Calculated properties

crystal	symmetry	case	method	result
SrICl	Pnma	gap: HSE06, wavelength: 589, thickness: 500	r²SCAN+rVV10 with independent particles and HSE06's gap	spread of the absorption onset energy E_onset between polarisations 0.20 eV; optical absorption coefficient α at 589 nm 0.00 per μm; theoretical maximum solar cell efficiency for a film 500 nm thick 0.0 %; ion-clamped dielectric constant within the independent-particle approximation (IPA) 3.39; Abbe no. 29.9
La3Al5O12	Ia-3d	gap: HSE06, wavelength: 589, thickness: 500	r²SCAN with independent particles and HSE06's gap	spread of the absorption onset energy E_onset between polarisations 0.00 eV; optical absorption coefficient α at 589 nm 0.00 per μm; theoretical maximum solar cell efficiency for a film 500 nm thick 0.0 %; ion-clamped dielectric constant within the independent-particle approximation (IPA) 3.38; Abbe no. 57.4
AgMg2InTe4	I-42m	gap: HSE06, wavelength: 589, thickness: 500	r²SCAN+rVV10 with independent particles and HSE06's gap	spread of the absorption onset energy E_onset between polarisations 0.01 eV; optical absorption coefficient α at 589 nm 1.54 per μm; theoretical maximum solar cell efficiency for a film 500 nm thick 20.5 %; ion-clamped dielectric constant within the independent-particle approximation (IPA) 6.59
Ga2GeSe	I-42d	gap: HSE06, wavelength: 589, thickness: 500	r²SCAN+rVV10 with independent particles and HSE06's gap	spread of the absorption onset energy E_onset between polarisations 0.01 eV; optical absorption coefficient α at 589 nm 7.81 per μm; theoretical maximum solar cell efficiency for a film 500 nm thick 30.6 %; ion-clamped dielectric constant within the independent-particle approximation (IPA) 11.22
TiSn2O6	P42/mnm	gap: G0W0, wavelength: 589, thickness: 500	r²SCAN with independent particles and G0W0's gap	spread of the absorption onset energy E_onset between polarisations 0.33 eV; optical absorption coefficient α at 589 nm 0.00 per μm; theoretical maximum solar cell efficiency for a film 500 nm thick 0.0 %; ion-clamped dielectric constant within the independent-particle approximation (IPA) 4.18; Abbe no. 31.5
HfV2O6	Pbcn	gap: HSE06, wavelength: 589, thickness: 500	r²SCAN+U with independent particles and HSE06's gap	spread of the absorption onset energy E_onset between polarisations 0.30 eV; optical absorption coefficient α at 589 nm 0.00 per μm; theoretical maximum solar cell efficiency for a film 500 nm thick 15.2 %; ion-clamped dielectric constant within the independent-particle approximation (IPA) 5.87